DFT results

We ran r²SCAN+U on Cu3TiO4 (P2/m) and found that its splitting between the top valence band and the next same-spin band is 0.00 eV.
When Mg2Ir5AlB2 (P4/mbm, no. 127) is calculated with r2SCAN, the plasma energy ħω_p is 4.63 eV, the rms Fermi velocity ⟨v_F²⟩^(1/2) is 6.35 ×10⁵ m/s, the ρλ is 15.8 ×10⁻¹⁶ Ω m², the minimum plasma frequency is 3.67 eV, the largest principal plasma frequency is 6.11 eV and the product of resistivity and electron mean free path along the most favourable axis is 9.49 ×10⁻¹⁶ Ω m².
We ran r²SCAN+rVV10 on C10H24Cl4CuN4S2 (P-1, no. 2) and found that its first-neighbor distance r(N–H) is 1.01 Å, its first-neighbor distance r(H–C) is 1.09 Å, its first-neighbor distance r(N–C) is 1.32 Å, its first-neighbor distance r(C–S) is 1.73 Å, its first-neighbor distance r(Cu–Cl) is 2.26 Å and its first-neighbor distance r(H–Cl) is 2.28 Å.
When NdNi2As2 (I4/mmm, no. 139) is calculated with r2SCAN, the width of the hyperbolic frequency range is 0.00 eV and the average interband ε₂ between 800 and 2500 nm is 31.